First-principles data

Q: What does r²SCAN give for an O atom (bonded to 1 In, 1 Ga and 1 Zn at 1.83 to 2.08 Å) in reduced-density amorphous InGaZnO4 (ρ = 5.24 g cm⁻³) (quenched structure 1, no defects) (remark: such values missed their lab check; a learned potential made the glass)?
A: The ¹⁷O C_Q is 5.07 MHz and the quadrupolar asymmetry is 0.53.